First-principles data

rhombohedral Ba4Mo2ReO12 in No. 166 | r²SCAN+U | magnetisation with spins free to turn 0.00 T | net moment per magnetic atom with spins free to turn 0.00 μB
hexagonal TiC8 in No. 191 | r2SCAN | formation energy 0.12 eV per atom
Al3Sn2F17 in Cm | the RPA on a reaction (on r²SCAN's orbitals, with some energies from r²SCAN) (remark: from its rivals and with the correction of another form of a product) | mean voltage with Li down to 1.5 V by the RPA 3.26 V
orthorhombic Y4Co19Ir in No. 71 | r2SCAN | volume 14.1 Å³ per atom
trigonal FeOBr in No. 156 | r²SCAN+U+rVV10 | formation energy -1.00 eV per atom
Y2CoSnO6 in P21/m | r²SCAN+U+rVV10 | volume 11.9 Å³ per atom
monoclinic Sn2NbTe6 in No. 3 | r²SCAN+rVV10 | density 6.59 g/cm³ | energy above competing phases 44 meV/atom | cohesive energy 3.49 eV/atom | states at Fermi level 0.32 per eV per atom
HoCr2O5 in P-1 | r²SCAN+U | volume 11.1 Å³ per atom
Cu2VS2 in P-3m1 | r²SCAN+rVV10 | volume 14.7 Å³ per atom
monoclinic CoP2 in No. 14 | r2SCAN | calculated band gap 0.00 eV
monoclinic ZrTa2O7 in No. 8 | r2SCAN | calculated band gap 3.42 eV
orthorhombic CaCO3 in No. 20 | r2SCAN | formation energy -2.13 eV per atom [measured: CaCO3 (R-3c): formation enthalpy -1207.6 kJ/mol, or -2.5032 eV/atom (298 K)]
tetragonal InOsO4 in No. 109 | HSE06 | calculated least direct gap 1.69 eV | density 8.68 g/cm³ | energy above competing phases 3 meV/atom
rhombohedral Ca2CuSn2As in No. 160 | r2SCAN | bulk modulus 53 GPa
orthorhombic Pb7C2 in No. 51 | r2SCAN | density 9.75 g/cm³ | energy above competing phases 288 meV/atom | cohesive energy 3.60 eV/atom | states at Fermi level 0.45 per eV per atom
TiAg4 in I4/m, (231) surface | r2SCAN | surface energy 1.32 J/m²